Relaxed structures from a DFT study of COOH adsorbed on Ir(111) precovered with 2.9 PF3 per nm²

They can include metastable forms and reference structures, such as a clean host or a free molecule. Learned potentials proposed many of the starting structures, and made any amorphous part.

A slab (CF9HIr96O2P3), relaxed in rev-vdW-DF2 with the first 64 atoms held:
112
Lattice="10.9144 0 0 -5.4572 9.4522 0 0 0 27.5" pbc="T T F"
Ir 1.364 0.788 6
Ir 4.093 0.788 6
Ir 6.822 0.788 6
Ir 9.55 0.788 6
Ir 0 3.151 6
Ir 2.729 3.151 6
Ir 5.457 3.151 6
Ir 8.186 3.151 6
Ir -1.364 5.514 6
Ir 1.364 5.514 6
Ir 4.093 5.514 6
Ir 6.822 5.514 6
Ir -2.729 7.877 6
Ir 0 7.877 6
Ir 2.729 7.877 6
Ir 5.457 7.877 6
Ir 0 0 8.228
Ir 2.729 0 8.228
Ir 5.457 0 8.228
Ir 8.186 0 8.228
Ir -1.364 2.363 8.228
Ir 1.364 2.363 8.228
Ir 4.093 2.363 8.228
Ir 6.822 2.363 8.228
Ir -2.729 4.726 8.228
Ir 0 4.726 8.228
Ir 2.729 4.726 8.228
Ir 5.457 4.726 8.228
Ir -4.093 7.089 8.228
Ir -1.364 7.089 8.228
Ir 1.364 7.089 8.228
Ir 4.093 7.089 8.228
Ir 0 1.575 10.456
Ir 2.729 1.575 10.456
Ir 5.457 1.575 10.456
Ir 8.186 1.575 10.456
Ir -1.364 3.938 10.456
Ir 1.364 3.938 10.456
Ir 4.093 3.938 10.456
Ir 6.822 3.938 10.456
Ir -2.729 6.301 10.456
Ir 0 6.301 10.456
Ir 2.729 6.301 10.456
Ir 5.457 6.301 10.456
Ir -4.093 8.665 10.456
Ir -1.364 8.665 10.456
Ir 1.364 8.665 10.456
Ir 4.093 8.665 10.456
Ir 1.364 0.788 12.684
Ir 4.093 0.788 12.684
Ir 6.822 0.788 12.684
Ir 9.55 0.788 12.684
Ir 0 3.151 12.684
Ir 2.729 3.151 12.684
Ir 5.457 3.151 12.684
Ir 8.186 3.151 12.684
Ir -1.364 5.514 12.684
Ir 1.364 5.514 12.684
Ir 4.093 5.514 12.684
Ir 6.822 5.514 12.684
Ir -2.729 7.877 12.684
Ir 0 7.877 12.684
Ir 2.729 7.877 12.684
Ir 5.457 7.877 12.684
Ir 5.464 0.008 14.903
Ir -1.36 2.361 14.892
Ir 1.368 2.375 14.905
Ir 4.094 2.361 14.893
Ir 6.817 2.356 14.898
Ir -2.722 4.737 14.899
Ir 0.013 4.727 14.902
Ir 5.451 4.722 14.911
Ir -4.085 7.082 14.902
Ir -1.368 7.082 14.909
Ir 1.37 7.085 14.898
Ir 4.097 7.098 14.915
Ir -2.726 9.448 14.89
Ir 2.738 9.449 14.905
Ir 5.45 9.443 14.912
Ir 2.738 4.71 14.951
Ir 6.861 3.943 17.04
Ir 2.713 1.537 17.051
Ir 0.003 1.579 17.06
Ir 8.196 1.592 17.07
Ir -1.362 3.92 17.059
Ir 4.118 3.941 17.127
Ir 0.024 6.317 17.069
Ir 2.727 6.318 17.071
Ir 5.466 6.293 17.066
Ir -4.073 8.675 17.064
Ir -1.353 8.674 17.066
Ir 1.348 8.665 17.07
Ir 5.46 1.579 17.222
Ir 1.363 3.934 17.31
Ir -2.716 6.307 17.3
Ir 4.094 8.668 17.303
C 5.116 2.269 19.054
O 4.5 3.373 19.187
P 1.286 3.876 19.465
P -2.719 6.322 19.455
P 4.04 8.692 19.455
H 5.962 0.856 19.958
F 10.516 0.137 20.246
O 5.478 1.676 20.188
F 1.835 2.617 20.224
F -0.112 3.96 20.183
F 7.796 5.02 20.237
F -1.385 6.649 20.223
F -3.651 7.334 20.217
F 2.726 9.176 20.193
F 2.024 4.991 20.285
F 4.242 7.356 20.253

A slab (CF9HIr96O2P3), relaxed in rev-vdW-DF2 with the first 64 atoms held:
112
Lattice="10.9144 0 0 -5.4572 9.4522 0 0 0 27.5" pbc="T T F"
Ir 1.364 0.788 6
Ir 4.093 0.788 6
Ir 6.822 0.788 6
Ir 9.55 0.788 6
Ir 0 3.151 6
Ir 2.729 3.151 6
Ir 5.457 3.151 6
Ir 8.186 3.151 6
Ir -1.364 5.514 6
Ir 1.364 5.514 6
Ir 4.093 5.514 6
Ir 6.822 5.514 6
Ir -2.729 7.877 6
Ir 0 7.877 6
Ir 2.729 7.877 6
Ir 5.457 7.877 6
Ir 0 0 8.228
Ir 2.729 0 8.228
Ir 5.457 0 8.228
Ir 8.186 0 8.228
Ir -1.364 2.363 8.228
Ir 1.364 2.363 8.228
Ir 4.093 2.363 8.228
Ir 6.822 2.363 8.228
Ir -2.729 4.726 8.228
Ir 0 4.726 8.228
Ir 2.729 4.726 8.228
Ir 5.457 4.726 8.228
Ir -4.093 7.089 8.228
Ir -1.364 7.089 8.228
Ir 1.364 7.089 8.228
Ir 4.093 7.089 8.228
Ir 0 1.575 10.456
Ir 2.729 1.575 10.456
Ir 5.457 1.575 10.456
Ir 8.186 1.575 10.456
Ir -1.364 3.938 10.456
Ir 1.364 3.938 10.456
Ir 4.093 3.938 10.456
Ir 6.822 3.938 10.456
Ir -2.729 6.301 10.456
Ir 0 6.301 10.456
Ir 2.729 6.301 10.456
Ir 5.457 6.301 10.456
Ir -4.093 8.665 10.456
Ir -1.364 8.665 10.456
Ir 1.364 8.665 10.456
Ir 4.093 8.665 10.456
Ir 1.364 0.788 12.684
Ir 4.093 0.788 12.684
Ir 6.822 0.788 12.684
Ir 9.55 0.788 12.684
Ir 0 3.151 12.684
Ir 2.729 3.151 12.684
Ir 5.457 3.151 12.684
Ir 8.186 3.151 12.684
Ir -1.364 5.514 12.684
Ir 1.364 5.514 12.684
Ir 4.093 5.514 12.684
Ir 6.822 5.514 12.684
Ir -2.729 7.877 12.684
Ir 0 7.877 12.684
Ir 2.729 7.877 12.684
Ir 5.457 7.877 12.684
Ir 2.735 0.003 14.901
Ir 5.468 0.01 14.902
Ir 8.191 0.007 14.916
Ir 6.82 2.348 14.947
Ir 1.372 2.359 14.909
Ir 4.097 2.364 14.896
Ir 9.549 2.355 14.913
Ir -2.722 4.714 14.879
Ir 0.005 4.73 14.912
Ir 2.733 4.727 14.877
Ir 5.466 4.733 14.911
Ir -1.354 7.083 14.901
Ir 1.36 7.084 14.911
Ir 4.104 7.088 14.911
Ir 6.818 7.082 14.914
Ir -5.452 9.448 14.885
Ir -1.358 8.633 17.043
Ir 0.045 1.562 17.071
Ir 5.459 1.568 17.125
Ir -1.363 3.936 17.069
Ir 1.389 3.923 17.069
Ir 6.847 3.945 17.065
Ir 4.085 3.967 17.051
Ir -2.708 6.284 17.064
Ir 2.746 6.29 17.063
Ir -4.084 8.672 17.075
Ir 1.374 8.651 17.066
Ir 4.116 8.662 17.068
Ir 2.751 1.567 17.229
Ir 8.22 1.567 17.31
Ir 0.019 6.287 17.302
Ir 5.48 6.297 17.311
C 3.524 1.569 19.059
O 4.785 1.573 19.195
P 8.244 1.568 19.463
P 0.009 6.314 19.455
P 5.477 6.288 19.463
H 1.871 1.576 19.948
F 7.583 0.374 20.239
O 2.821 1.579 20.19
F 9.627 1.579 20.219
F 7.566 2.753 20.238
F -0.625 5.103 20.234
F 4.713 5.148 20.227
F 6.846 6.194 20.232
F 1.376 6.38 20.229
F -0.731 7.475 20.21
F 4.876 7.518 20.238

A slab (CF9HIr96O2P3), relaxed in rev-vdW-DF2 with the first 64 atoms held:
112
Lattice="10.9144 0 0 -5.4572 9.4522 0 0 0 27.5" pbc="T T F"
Ir 1.364 0.788 6
Ir 4.093 0.788 6
Ir 6.822 0.788 6
Ir 9.55 0.788 6
Ir 0 3.151 6
Ir 2.729 3.151 6
Ir 5.457 3.151 6
Ir 8.186 3.151 6
Ir -1.364 5.514 6
Ir 1.364 5.514 6
Ir 4.093 5.514 6
Ir 6.822 5.514 6
Ir -2.729 7.877 6
Ir 0 7.877 6
Ir 2.729 7.877 6
Ir 5.457 7.877 6
Ir 0 0 8.228
Ir 2.729 0 8.228
Ir 5.457 0 8.228
Ir 8.186 0 8.228
Ir -1.364 2.363 8.228
Ir 1.364 2.363 8.228
Ir 4.093 2.363 8.228
Ir 6.822 2.363 8.228
Ir -2.729 4.726 8.228
Ir 0 4.726 8.228
Ir 2.729 4.726 8.228
Ir 5.457 4.726 8.228
Ir -4.093 7.089 8.228
Ir -1.364 7.089 8.228
Ir 1.364 7.089 8.228
Ir 4.093 7.089 8.228
Ir 0 1.575 10.456
Ir 2.729 1.575 10.456
Ir 5.457 1.575 10.456
Ir 8.186 1.575 10.456
Ir -1.364 3.938 10.456
Ir 1.364 3.938 10.456
Ir 4.093 3.938 10.456
Ir 6.822 3.938 10.456
Ir -2.729 6.301 10.456
Ir 0 6.301 10.456
Ir 2.729 6.301 10.456
Ir 5.457 6.301 10.456
Ir -4.093 8.665 10.456
Ir -1.364 8.665 10.456
Ir 1.364 8.665 10.456
Ir 4.093 8.665 10.456
Ir 1.364 0.788 12.684
Ir 4.093 0.788 12.684
Ir 6.822 0.788 12.684
Ir 9.55 0.788 12.684
Ir 0 3.151 12.684
Ir 2.729 3.151 12.684
Ir 5.457 3.151 12.684
Ir 8.186 3.151 12.684
Ir -1.364 5.514 12.684
Ir 1.364 5.514 12.684
Ir 4.093 5.514 12.684
Ir 6.822 5.514 12.684
Ir -2.729 7.877 12.684
Ir 0 7.877 12.684
Ir 2.729 7.877 12.684
Ir 5.457 7.877 12.684
Ir 5.458 0.001 14.89
Ir 8.193 0.008 14.911
Ir 1.368 2.363 14.897
Ir 4.1 2.373 14.906
Ir 6.833 2.353 14.897
Ir 9.549 2.353 14.91
Ir -2.721 4.727 14.891
Ir 0.006 4.737 14.912
Ir 2.738 4.724 14.893
Ir 5.462 4.72 14.896
Ir -1.359 7.088 14.903
Ir 1.359 7.083 14.901
Ir 4.11 7.085 14.912
Ir 6.815 7.091 14.949
Ir -5.446 9.445 14.907
Ir -2.734 9.443 14.909
Ir 6.866 3.929 17.047
Ir 2.72 6.317 17.046
Ir 0.028 1.587 17.069
Ir 2.749 1.596 17.068
Ir 5.451 1.562 17.067
Ir -1.354 3.935 17.064
Ir 1.378 3.917 17.074
Ir -2.712 6.275 17.067
Ir 5.461 6.287 17.122
Ir -1.343 8.68 17.067
Ir 1.363 8.664 17.06
Ir 4.091 8.655 17.066
Ir 4.103 3.944 17.222
Ir 8.194 1.568 17.302
Ir 0.005 6.298 17.311
Ir -4.078 8.678 17.308
C 4.498 4.604 19.057
O 5.138 5.692 19.193
P 8.171 1.594 19.456
P 0.041 6.287 19.464
P -4.06 8.686 19.462
H 3.669 3.174 19.943
F 7.855 0.268 20.237
F 2.097 0.423 20.227
F 9.472 2.007 20.235
F 7.16 2.536 20.205
O 4.153 3.991 20.186
F -0.934 5.332 20.243
F 1.37 5.9 20.21
F -3.371 7.503 20.231
F -0.271 7.614 20.247
F 5.493 8.7 20.244

A slab (CF9HIr96O2P3), relaxed in rev-vdW-DF2 with the first 64 atoms held:
112
Lattice="10.9144 0 0 -5.4572 9.4522 0 0 0 27.5" pbc="T T F"
Ir 1.364 0.788 6
Ir 4.093 0.788 6
Ir 6.822 0.788 6
Ir 9.55 0.788 6
Ir 0 3.151 6
Ir 2.729 3.151 6
Ir 5.457 3.151 6
Ir 8.186 3.151 6
Ir -1.364 5.514 6
Ir 1.364 5.514 6
Ir 4.093 5.514 6
Ir 6.822 5.514 6
Ir -2.729 7.877 6
Ir 0 7.877 6
Ir 2.729 7.877 6
Ir 5.457 7.877 6
Ir 0 0 8.228
Ir 2.729 0 8.228
Ir 5.457 0 8.228
Ir 8.186 0 8.228
Ir -1.364 2.363 8.228
Ir 1.364 2.363 8.228
Ir 4.093 2.363 8.228
Ir 6.822 2.363 8.228
Ir -2.729 4.726 8.228
Ir 0 4.726 8.228
Ir 2.729 4.726 8.228
Ir 5.457 4.726 8.228
Ir -4.093 7.089 8.228
Ir -1.364 7.089 8.228
Ir 1.364 7.089 8.228
Ir 4.093 7.089 8.228
Ir 0 1.575 10.456
Ir 2.729 1.575 10.456
Ir 5.457 1.575 10.456
Ir 8.186 1.575 10.456
Ir -1.364 3.938 10.456
Ir 1.364 3.938 10.456
Ir 4.093 3.938 10.456
Ir 6.822 3.938 10.456
Ir -2.729 6.301 10.456
Ir 0 6.301 10.456
Ir 2.729 6.301 10.456
Ir 5.457 6.301 10.456
Ir -4.093 8.665 10.456
Ir -1.364 8.665 10.456
Ir 1.364 8.665 10.456
Ir 4.093 8.665 10.456
Ir 1.364 0.788 12.684
Ir 4.093 0.788 12.684
Ir 6.822 0.788 12.684
Ir 9.55 0.788 12.684
Ir 0 3.151 12.684
Ir 2.729 3.151 12.684
Ir 5.457 3.151 12.684
Ir 8.186 3.151 12.684
Ir -1.364 5.514 12.684
Ir 1.364 5.514 12.684
Ir 4.093 5.514 12.684
Ir 6.822 5.514 12.684
Ir -2.729 7.877 12.684
Ir 0 7.877 12.684
Ir 2.729 7.877 12.684
Ir 5.457 7.877 12.684
Ir 5.46 0.005 14.913
Ir 4.105 2.35 14.902
Ir 6.817 2.349 14.907
Ir -1.363 2.366 14.886
Ir 1.376 2.372 14.907
Ir -2.724 4.733 14.903
Ir 0.012 4.724 14.904
Ir 2.724 4.715 14.91
Ir 5.463 4.723 14.884
Ir -4.081 7.095 14.925
Ir -1.37 7.078 14.916
Ir 1.367 7.085 14.894
Ir 4.102 7.095 14.9
Ir -2.737 9.437 14.929
Ir 2.737 9.446 14.899
Ir -5.456 9.451 14.894
Ir -0.001 1.604 17.042
Ir 5.446 6.253 17.05
Ir 2.738 1.562 17.063
Ir 8.215 1.575 17.063
Ir -1.359 3.913 17.06
Ir 4.121 3.942 17.064
Ir 6.83 3.932 17.059
Ir 0.026 6.316 17.07
Ir 2.745 6.305 17.069
Ir 1.395 8.636 17.07
Ir -4.082 8.682 17.129
Ir -1.339 8.659 17.069
Ir 4.108 8.66 17.223
Ir 5.474 1.568 17.307
Ir 1.38 3.939 17.308
Ir -2.715 6.284 17.299
C 4.881 8.709 19.054
O -4.769 8.72 19.186
P 5.527 1.526 19.458
P 1.405 3.948 19.462
P -2.727 6.2 19.456
H 3.233 8.764 19.956
F 6.609 0.628 20.188
F 0.467 2.965 20.248
F 2.747 3.627 20.217
F -1.94 5.042 20.178
F 1.044 5.272 20.233
F 6.826 6.031 20.217
O 4.186 8.752 20.186
F 4.274 1.026 20.26
F 5.796 2.853 20.253
F -2.144 7.406 20.272

A slab (CF9HIr96O2P3), relaxed in rev-vdW-DF2 with the first 64 atoms held:
112
Lattice="10.9144 0 0 -5.4572 9.4522 0 0 0 27.5" pbc="T T F"
Ir 1.364 0.788 6
Ir 4.093 0.788 6
Ir 6.822 0.788 6
Ir 9.55 0.788 6
Ir 0 3.151 6
Ir 2.729 3.151 6
Ir 5.457 3.151 6
Ir 8.186 3.151 6
Ir -1.364 5.514 6
Ir 1.364 5.514 6
Ir 4.093 5.514 6
Ir 6.822 5.514 6
Ir -2.729 7.877 6
Ir 0 7.877 6
Ir 2.729 7.877 6
Ir 5.457 7.877 6
Ir 0 0 8.228
Ir 2.729 0 8.228
Ir 5.457 0 8.228
Ir 8.186 0 8.228
Ir -1.364 2.363 8.228
Ir 1.364 2.363 8.228
Ir 4.093 2.363 8.228
Ir 6.822 2.363 8.228
Ir -2.729 4.726 8.228
Ir 0 4.726 8.228
Ir 2.729 4.726 8.228
Ir 5.457 4.726 8.228
Ir -4.093 7.089 8.228
Ir -1.364 7.089 8.228
Ir 1.364 7.089 8.228
Ir 4.093 7.089 8.228
Ir 0 1.575 10.456
Ir 2.729 1.575 10.456
Ir 5.457 1.575 10.456
Ir 8.186 1.575 10.456
Ir -1.364 3.938 10.456
Ir 1.364 3.938 10.456
Ir 4.093 3.938 10.456
Ir 6.822 3.938 10.456
Ir -2.729 6.301 10.456
Ir 0 6.301 10.456
Ir 2.729 6.301 10.456
Ir 5.457 6.301 10.456
Ir -4.093 8.665 10.456
Ir -1.364 8.665 10.456
Ir 1.364 8.665 10.456
Ir 4.093 8.665 10.456
Ir 1.364 0.788 12.684
Ir 4.093 0.788 12.684
Ir 6.822 0.788 12.684
Ir 9.55 0.788 12.684
Ir 0 3.151 12.684
Ir 2.729 3.151 12.684
Ir 5.457 3.151 12.684
Ir 8.186 3.151 12.684
Ir -1.364 5.514 12.684
Ir 1.364 5.514 12.684
Ir 4.093 5.514 12.684
Ir 6.822 5.514 12.684
Ir -2.729 7.877 12.684
Ir 0 7.877 12.684
Ir 2.729 7.877 12.684
Ir 5.457 7.877 12.684
Ir 5.461 0.009 14.906
Ir 8.195 0.001 14.893
Ir -1.363 2.374 14.914
Ir 1.369 2.366 14.887
Ir 4.096 2.354 14.895
Ir 6.818 2.359 14.893
Ir -2.717 4.718 14.899
Ir 0.001 4.722 14.906
Ir 2.745 4.727 14.948
Ir 5.453 4.723 14.91
Ir -4.092 7.098 14.912
Ir -1.353 7.092 14.888
Ir 1.377 7.079 14.911
Ir 4.088 7.078 14.91
Ir -5.449 9.441 14.91
Ir -2.734 9.441 14.9
Ir 2.702 1.57 17.048
Ir 6.851 3.954 17.043
Ir 0.015 1.569 17.066
Ir 8.194 1.559 17.071
Ir 1.371 3.913 17.064
Ir 4.113 3.921 17.13
Ir -2.703 6.298 17.061
Ir -0.006 6.316 17.067
Ir 5.482 6.293 17.063
Ir -1.336 8.654 17.065
Ir 1.368 8.687 17.072
Ir 4.085 8.676 17.068
Ir 5.468 1.577 17.212
Ir -1.345 3.934 17.307
Ir 2.734 6.316 17.302
Ir -4.077 8.656 17.3
C 5.079 2.232 19.052
O 4.455 3.328 19.191
P -1.379 3.928 19.461
P 2.725 6.317 19.457
P -4.056 8.671 19.455
H 5.888 0.788 19.934
F 2.413 0.159 20.207
O 5.414 1.611 20.179
F -0.409 2.97 20.241
F 8.205 3.549 20.208
F 2.045 5.128 20.224
F -1.059 5.254 20.241
F 4.089 6.337 20.234
F -3.739 7.341 20.23
F 2.021 7.5 20.227
F 5.557 9.08 20.236

A slab (F9Ir96P3), relaxed in rev-vdW-DF2 with the first 64 atoms held:
108
Lattice="10.9144 0 0 -5.4572 9.4522 0 0 0 27.5" pbc="T T F"
Ir 1.364 0.788 6
Ir 4.093 0.788 6
Ir 6.822 0.788 6
Ir 9.55 0.788 6
Ir 0 3.151 6
Ir 2.729 3.151 6
Ir 5.457 3.151 6
Ir 8.186 3.151 6
Ir -1.364 5.514 6
Ir 1.364 5.514 6
Ir 4.093 5.514 6
Ir 6.822 5.514 6
Ir -2.729 7.877 6
Ir 0 7.877 6
Ir 2.729 7.877 6
Ir 5.457 7.877 6
Ir 0 0 8.228
Ir 2.729 0 8.228
Ir 5.457 0 8.228
Ir 8.186 0 8.228
Ir -1.364 2.363 8.228
Ir 1.364 2.363 8.228
Ir 4.093 2.363 8.228
Ir 6.822 2.363 8.228
Ir -2.729 4.726 8.228
Ir 0 4.726 8.228
Ir 2.729 4.726 8.228
Ir 5.457 4.726 8.228
Ir -4.093 7.089 8.228
Ir -1.364 7.089 8.228
Ir 1.364 7.089 8.228
Ir 4.093 7.089 8.228
Ir 0 1.575 10.456
Ir 2.729 1.575 10.456
Ir 5.457 1.575 10.456
Ir 8.186 1.575 10.456
Ir -1.364 3.938 10.456
Ir 1.364 3.938 10.456
Ir 4.093 3.938 10.456
Ir 6.822 3.938 10.456
Ir -2.729 6.301 10.456
Ir 0 6.301 10.456
Ir 2.729 6.301 10.456
Ir 5.457 6.301 10.456
Ir -4.093 8.665 10.456
Ir -1.364 8.665 10.456
Ir 1.364 8.665 10.456
Ir 4.093 8.665 10.456
Ir 1.364 0.788 12.684
Ir 4.093 0.788 12.684
Ir 6.822 0.788 12.684
Ir 9.55 0.788 12.684
Ir 0 3.151 12.684
Ir 2.729 3.151 12.684
Ir 5.457 3.151 12.684
Ir 8.186 3.151 12.684
Ir -1.364 5.514 12.684
Ir 1.364 5.514 12.684
Ir 4.093 5.514 12.684
Ir 6.822 5.514 12.684
Ir -2.729 7.877 12.684
Ir 0 7.877 12.684
Ir 2.729 7.877 12.684
Ir 5.457 7.877 12.684
Ir 8.19 0.005 14.916
Ir 1.359 2.366 14.899
Ir 4.106 2.367 14.897
Ir 6.836 2.359 14.913
Ir 9.543 2.357 14.912
Ir -2.722 4.723 14.887
Ir 0.003 4.735 14.913
Ir 2.734 4.732 14.887
Ir 5.466 4.737 14.914
Ir -1.353 7.077 14.912
Ir 1.363 7.083 14.916
Ir 4.102 7.084 14.916
Ir 6.817 7.077 14.914
Ir -2.725 9.439 14.896
Ir 0.014 9.445 14.888
Ir 5.455 9.445 14.887
Ir 0.04 1.566 17.069
Ir 2.745 1.566 17.075
Ir 5.447 1.565 17.073
Ir -1.362 3.934 17.071
Ir 1.392 3.91 17.073
Ir 4.087 3.917 17.069
Ir 6.839 3.934 17.069
Ir -2.71 6.288 17.069
Ir 2.747 6.284 17.068
Ir -4.078 8.68 17.074
Ir -1.362 8.68 17.068
Ir 1.361 8.664 17.068
Ir 4.114 8.663 17.068
Ir 8.199 1.567 17.304
Ir 0.016 6.292 17.304
Ir 5.474 6.294 17.304
P 8.198 1.564 19.458
P 0.023 6.29 19.458
P 5.476 6.297 19.458
F 7.534 0.363 20.223
F 9.567 1.589 20.227
F 7.49 2.738 20.227
F -0.637 5.088 20.226
F 4.814 5.101 20.229
F 1.397 6.314 20.221
F 6.85 6.321 20.222
F -0.681 7.462 20.232
F 4.774 7.475 20.227
